| compound | case | method | remark | base-10 logarithm of the high-pressure-limit probability of reaction per collision at 100 °C | base-10 logarithm of the high-pressure-limit probability of reaction per collision at 200 °C | base-10 logarithm of the high-pressure-limit probability of reaction per collision at 300 °C | base-10 logarithm of the high-pressure-limit probability of reaction per collision at 400 °C |
|---|---|---|---|---|---|---|---|
| gas-phase SiH2Cl2 oxidative addition to Rh(Me-amd)(CO)2 (product Rh(Me-amd)(SiH2Cl)Cl(CO)2) | Me-amd: N,N'-dimethylacetamidinate | transition-state theory with Eckart tunneling on ωB97M-V//ωB97X-D3(BJ) | this method missed its lab check on rates; a lower saddle may exist; may be far slower at low pressure | -17.4 | -15.1 | -13.6 | -12.5 |